First-principles data

formula	space group	functional	result
KCu3O(SO4)2Cl	Pnma	r²SCAN	hole effective mass along c 18 m0; hole eff. mass (a direction) 20 m0; b-axis hole effective mass 30 m0
ScY2Rb3Te6	C2/m	r2SCAN+rVV10 shifted to the HSE06 gap	refractive index n for 589 nm light polarised normal to (001) 2.56; RI at 589 nm (along b) 2.85; refractive index at 589 nm for light polarized along a 2.85